Calculated properties

zinc-blende CSi, hydrogen–hydrogen complex (H_{i}–H_{i}), global-minimum configuration found for each charge state / DD-r²SCAN (remark: the pair may not be bound; not checked against measurements) / lowest principal value of the elastic dipole (positive if it expands the crystal) (charge +2, Fermi level at the valence band top) -1.3 eV / middle principal value of the elastic dipole (positive if it expands the crystal) (charge +2, Fermi level at the valence band top) 10.3 eV / highest principal value of the elastic dipole (positive if it expands the crystal) (charge +2, Fermi level at the valence band top) 11.4 eV
gas-phase DEA reaction H2S + e⁻ → SH + H⁻ / CCSD(T)//ωB97X-D3(BJ) (remark: not checked against measurements) / thermochemical threshold energy at 0 K 3.12 eV
Si-I, diffusion of silicon-site carbon via silicon vacancies, path: the lowest for long-range travel, charge 0 / r2SCAN (remark: a change of spin could lower the barrier; a rival form or path lies close; this method missed its lab check) / migration volume (positive if pressure raises the barrier) 2.7 Å³ / slope of the migration barrier with tensile biaxial strain in the (001) plane (minimum over orientations) -132 meV/% / slope of the migration barrier with tensile biaxial strain in the (001) plane (maximum over orientations) 51 meV/% / slope of the migration barrier with tensile strain under uniaxial stress along [110] (minimum over orientations) -151 meV/% / slope of the migration barrier with tensile strain under uniaxial stress along [110] (maximum over orientations) 45 meV/%
a-SiO2 surface at a coverage of 4.1 F nm⁻², etch step (*O)2SiF2 + COF2(g) → (*O)SiF3 + *OCOF (COF2 breaking the Si-O back bond), central Si with r(Si–F) = 1.56, 1.58 Å and r(Si–O) = 1.60, 1.61 Å before reaction, scissile bond 1.61 Å, A_cell = 1.45 nm² / rev-vdW-DF2//r²SCAN+rVV10 (remark: not checked against measurements; one patch of a glass that a learned potential made; one site of one small amorphous model; the surface is metastable, as it has a lower form) / adsorption energy before reaction (negative if bound) -0.30 eV / reaction energy (from the separated reactants to the product) -0.09 eV / reaction energy (from the separated reactants to the product, at the best site found) -0.40 eV
gas-phase reaction SiH2F2 → SiH2F + F / ωB97M(2)//PBE0-D3(BJ) / bond dissociation enthalpy at 298 K 660.8 kJ/mol
gas-phase dissociation Ge(tBu)Cl3 → Ge(tBu)Cl2 + Cl / B2GP-PLYP-D3(BJ)//ωB97X-D3(BJ) (remark: not checked against measurements) / bond dissociation energy at 0 K 3.99 eV
amorphous In-Ga-Zn oxide (In:Ga:Zn = 4:1:1), In atom (bonded to 6 O at 2.10 to 2.53 Å), defect-free, quenched sample 4 / r2SCAN (remark: such values missed their lab check, which had only other elements; a learned potential made the glass) / quadrupole coupling C_Q of ¹¹⁵In -106 MHz / field-gradient asymmetry η 0.73
amorphous ternary oxide containing gallium and zinc in a mole ratio of 1 to 5, O atom (bonded to 3 Zn; 3.64 Å from the defect) at interstitial H (charge -1; as H on metal; nearest metals Zn at 1.6 Å, Zn at 2.7 Å, Zn at 2.8 Å, Zn at 3.0 Å and Zn at 3.2 Å) / r2SCAN (remark: not checked against measurements; a learned potential made the glass; usually not the lowest form at this charge; includes a lasting rearrangement of the glass; without the cell's charged background, about 0.2 eV higher per unit of positive charge; with the core hole its sign may differ) / initial-state O 1s binding-energy shift (relative to its element's mean in the defect-free film) -0.24 eV / initial-state O 1s binding-energy shift (relative to the same atom without the defect) -0.03 eV
first transition state in the aqueous cleavage of the Si-O bond of Si(CH(CH3)2)(OH)2-OSiH3 (a cluster model of a low-k film or a silane's monolayer) by F⁻, 3 further explicit waters, etchant at 1 mol/L, associative path; at this point: Si-F forms / B3LYP-D4/C-PCM / Si-O distance (bond to the leaving group) 1.691 Å / magnitude of the imaginary frequency 145 cm-1 / Si-F distance (forming bond) 2.178 Å / angle between the forming bond and the bond to the leaving group 172 degrees
Mo (110), bare, inhibitor layer of butylamine (bound by BuNH2 → C4H10N* + ½ H2), in-plane cell area 1.54 nm² / RPBE//r²SCAN+rVV10 (remark: r2SCAN+rVV10 missed its lab check on layers' densities and losses) / reaction energy per added molecule (from 0 to 0.7 per nm²) -0.50 eV / reaction energy per added molecule (from 0.7 to 1.3 per nm²) -0.54 eV / reaction energy per added molecule (from 1.3 to 2 per nm²) -0.26 eV / reaction energy per added molecule (from 2 to 2.6 per nm²) -0.41 eV / reaction energy per added molecule (from 2.6 to 3.3 per nm²) 0.59 eV / reaction energy per added molecule (from 3.3 to 3.9 per nm²) -0.74 eV
single gas-phase pair of neutral Mg and Ir atoms, lowest-energy electronic solution found / scalar-relativistic r²SCAN / highest occupied orbital energy (2 Å apart) -3.98 eV / highest occupied orbital energy (2.2 Å apart) -4.23 eV
bare Pt(111), reaction MoCl5 → MoCl4* + Cl* at a full inhibitor layer of trimethoxy(propyl)silane (bound by Si(nPr)(OMe)3 → SiC6H15O3* + ½ H2; 1.8 per nm²), 1.67 nm² cell / r²SCAN+rVV10 (remark: the inhibitors move aside, over an unknown barrier) / reacting Mo-Cl distance at the transition state 2.65 Å / reacting Mo-Pt distance at the transition state 2.61 Å / reacting Cl-Pt distance at the transition state 3.06 Å
SiY (Cmcm), off-stoichiometric, +0.2 at.% Y / RPBE + transition-state theory with r²SCAN vibrations (remark: the same calculation in r2SCAN missed its lab check on diffusion in compounds; a lower path may exist) / Arrhenius activation energy at 300 °C of the net-transport (not tracer) diffusivity of Si (along c) 1.10 eV / log10 of the net-transport (not tracer) diffusivity of Si in cm²/s at 100 °C (along c) -17.6 / log10 of the net-transport (not tracer) diffusivity of Si in cm²/s at 300 °C (along c) -12.4 / log10 of the net-transport (not tracer) diffusivity of Si in cm²/s at 400 °C (along c) -11.0
a-TiO2 slab with 4.1 surface OH per nm², reaction O-H* + HfCl4 → O-HfCl3* + HCl at a full inhibitor layer of trimethoxy(propyl)silane (bound by Si(nPr)(OMe)3 + H* → SiC5H13O2* + CH4O; 2.0 per nm²), in-plane cell area 1.46 nm² / ωB97M-V//r²SCAN+rVV10 (remark: not checked against measurements; from a constrained structure, not a true saddle; one patch of a glass that a learned potential made; the top may be a constrained point on the way into the layer) / transition-state energy (relative to the separated reactants) -0.67 eV / shift of the transition-state energy by the inhibitor (inhibited less uninhibited surface, each at its best site) 0.77 eV
a-Al2O3 slab with 7.2 surface OH per nm², reaction [C5HF6O2]* + MoO2Cl2 → Cl* + [C5HF6O2]MoO2Cl at a full inhibitor layer of hexafluoroacetylacetone (enol) (bound by Hhfac + OH* → C5HO2F6* + H2O; 2.7 per nm²), less one molecule per cell,, supercell area 1.11 nm², p_gas = 10 Pa / transition-state theory on ωB97M-V//r²SCAN+rVV10 (remark: not checked against measurements; from a constrained structure, not a true saddle; one patch of a glass that a learned potential made; the constraint may raise the top; the products lie above the transition state; the slab has a lower form; with estimated vibrations) / log10 of the rate constant of the reaction from the adsorbed state in s⁻¹ (400 °C) 4.1
cyclo[C(CH(CH2)(CH3))CHCC(CH3)(O)CHCH]* → cyclo[C(CH(CH2)2)CHCC(CH3)(O)CHCH]* + H* on Ru(10-15) / harmonic transition-state theory on r²SCAN+rVV10//rev-vdW-DF2 (remark: the same calculation in rev-vdW-DF2 missed its lab check on barriers) / log10 of the forward rate constant in s⁻¹ (200 °C) 5.8 / log10 of the forward rate constant in s⁻¹ (300 °C) 7.0 / log10 of the forward rate constant in s⁻¹ (400 °C) 7.8 / log10 of the backward rate constant in s⁻¹ (300 °C, per site at unit coverages) 5.9
bare C54-TiSi2(001) versus amorphous HfO2 with 6.7 OH per nm², initial uptake of tetrakis(dimethylamido)hafnium after the inhibitor butanal (100 Pa; a layer with a one-molecule gap in each cell wherever it stays), precursor at 10 Pa / transition-state theory on r²SCAN+rVV10 (no better than guessing on published processes) (remark: this method missed its lab check on sticking probabilities; first steps on ideal surfaces, not a film's selectivity; one patch of a glass that a learned potential made; the limits are for a further step that takes 1 s or no time; the slab has a lower form; this approach missed its lab check on selectivity; uptake on HfO2 is rough; uptake on TiSi2(001) is rough) / lower limit of log10 of the uptake rate on TiSi2(001) over that on HfO2 (150 °C) -14.8 / lower limit of log10 of the uptake rate on TiSi2(001) over that on HfO2 (250 °C) -14.1 / upper limit of log10 of the uptake rate on TiSi2(001) over that on HfO2 (150 °C) -12.7 / upper limit of log10 of the uptake rate on TiSi2(001) over that on HfO2 (250 °C) -12.4
surface reaction SiH2CH2CHCH2(a) → CH2CHCH2(a) + SiH2(a) on Si-terminated MnP-structured RhSi(011) (axes b < a < c) / r²SCAN+rVV10//rev-vdW-DF2 (remark: the same calculation in rev-vdW-DF2 missed its lab check; no saddle, as the path falls straight to the products) / energy of the proposed path's top above the adsorbed reactant 0.49 eV
amorphous InGaZnO4, Ga atom (bonded to 4 O; 3.95 Å from the defect) at interstitial H (charge +1; as a hydroxyl; nearest metals Ga at 2.5 Å, Ga at 2.6 Å, In at 2.6 Å, Ga at 2.9 Å and Zn at 3.1 Å) / r2SCAN (remark: not checked against measurements; a learned potential made the glass; without the cell's charged background, about 0.2 eV higher per unit of positive charge; with the core hole its sign may differ) / initial-state Ga 1s binding-energy shift (relative to its element's mean in the defect-free film) 0.28 eV / initial-state Ga 1s binding-energy shift (relative to the same atom without the defect) 0.08 eV
shorted parallel-plate capacitor made of (0001)-oriented WZ Al0.67Sc0.33N and (111)-oriented, silicon-terminated NiSi2 electrodes, 8 cation planes thick, ordered alloy with zigzag chains of the rarer cation, fluorite-type NiSi2 strained to fit the film, abrupt single-domain model, at the interface that the polarization points away from / r²SCAN+rVV10 (remark: not checked against measurements) / distance from the film's outermost cations to the electrode's first plane 2.37 Å / buckling of the electrode's first plane 0.12 Å / Bader charge of the nearer half of the electrode 4.70 e/nm² / mean Bader charge of the film's outermost N -2.21 e / greatest height of the film's N beyond its outermost cations 0.72 Å
ZrO2 (polar orthorhombic, Pca2_1) co-doped with Y on 3.12% and Sc on 3.12% of cation sites, with charge-compensating vacancies on 1.56% of the O sublattice, σ = 0, Zr30YScO63 SQS (one configuration), lowest path found for P reversal of 32 f.u., no constraint on the path / HSE06 on r²SCAN+rVV10 geometries (remark: not checked against measurements) / switching barrier 27.9 meV per formula unit
N_O in amorphous In-Ga-Zn-O (In:Ga:Zn = 1:1:2), O site originally coordinated by two Zn (1.94, 2.00 Å), In (2.12 Å) and Ga (2.14 Å), EF at the CBM, referenced to ½N2 and ½O2 / DD-PBE0 (remark: a learned potential made the glass; not checked against measurements, and a related check on crystals missed; one site in one model) / formation energy (charge +1) 6.52 eV / formation energy (charge -1) 3.01 eV
decomposition of adsorbed Si(CH3)2(OC(CH3)(CHC(CH3)(O))) to adsorbed acetylacetonate and adsorbed Si(CH3)2 on Ir(111), acac: acetylacetonate / rev-vdW-DF2 / O-Si distance in the transition state (breaking bond) 2.49 Å / magnitude of the transition state's imaginary frequency (rigid slab) 140 cm-1 / net Bader charge on the adsorbate in the transition state 0.14 e / zero-point correction to the forward barrier -0.05 eV
fluorinated monoclinic HfO2(-111), with 18.3 F per nm², surface Hf atom (bonded to 4 F and 4 O; 2.2 Å below the adsorbate-free surface's top heavy atom) beside reacted AlMe3 (split into CH3Al (on F) and C2H6 (with no bond to the surface)), coverage 0.76 per nm² / r²SCAN ΔSCF on r²SCAN+rVV10 geometries (remark: its lab check passed, but had no case like this; the surface is metastable, as it has a lower form; other products may be lower; less sure for a transition metal in a compound) / initial-state part of the Hf 4f7/2 shift (relative to the substrate's own line) 0.81 eV
wurtzite AlN, aluminum-on-nitrogen antisite defect, charge -1, spin 1/2, about Cs symmetry, nucleus: Al with 4 Al at 2.25 to 2.27 Å, part of the defect and with the most spin / PBEsol on HSE06 geometries (remark: the isotropic part lacks core polarization) / isotropic ²⁷Al hyperfine coupling a 25.0 MHz / axial ²⁷Al hyperfine coupling b (A∥ = a + 2b) 57.2 MHz
net ALD reaction Mo(PF3)6(g) + 2 SiH4(g) → MoSi2(s) + 4 H2(g) + 6 PF3(g) / ωB97M-V with measured sublimation enthalpies and rev-vdW-DF2's formation energy of the solid (remark: this method missed its lab check) / reaction enthalpy at 298 K 0.51 eV
wurtzite GaN, boron–vacancy complex (B_{Ga}–V_{N}), net charge +3 e / r2SCAN (remark: such values missed their lab check, which had only other elements) / initial-state Ga 2p binding-energy shift from the perfect crystal (mean over 2 atoms 3.8 Å from the defect's centre) 1.06 eV
gas-phase reaction Al(dmap)(CH3)2 → Al(CH3NCH2CH(CH3)O)(CH3)2 + CH3, dmap: 1-dimethylamino-2-propoxide / RPBE//PBE0-D3(BJ) (remark: not checked against measurements) / reaction enthalpy at 298 K 246.2 kJ/mol
the gas-phase reaction Ti(OiPr)4 → TiH(OiPr)3 + Me2CO / PBE0-D3(BJ) (remark: not checked against measurements; the saddle lies below the separated products) / activation enthalpy at 298 K (one step) 196.0 kJ/mol / activation entropy at 298 K and 1 bar (one step) 3 J/(mol K)
gas-phase dissociative ionization e⁻ + InMe3(OH2) → InMe2(OH2)⁺ + CH3 + 2 e⁻ / r²SCAN-D4//ωB97X-D3(BJ) (remark: not checked against measurements) / thermochemical threshold energy at 0 K 7.74 eV
gaseous C3F6, name: hexafluoropropene / ωB97M-V without VV10//ωB97X-D3(BJ) / dipole moment 1.06 D / mean static electronic polarizability 6.49 Å³
H3O⁺-mediated Si–C bond hydrolysis in SiF3–CH3 (low-k SiCOH cluster model) in aqueous solution, 4 additional explicit water molecules, 1 M etchant, associative pathway, not the lowest path found / PBE0-D3(BJ)/SMD//B3LYP-D4 (remark: this method missed its lab check; probably too high, as the hydronium must stay beside the bond) / Gibbs energy barrier at 25 °C (largest rise from the reactants or any minimum reached first) 169.9 kJ/mol